Simulation summary

Na2GeN2 (space group C2/m); DFT (PBEsol); Debye temperature from elastic constants 287.8 K
ordered Al0.5Ga0.5N (space group P-3m1); hybrid DFT (HSE06); calculated lowest direct band-gap energy E_dir 3.588 eV
SrCu3Sn4O12 (space group Im-3); B3PW91; magnetic moment 0.15 μB per atom
TaAg (space group P4/mmm); HLE17; near-Fermi-level density of states (DOS, window half-width ≈ 0.2 eV) 1.013 states/eV per atom; mean magnitude of the group velocity on the Fermi surface 4.903 10⁵ m/s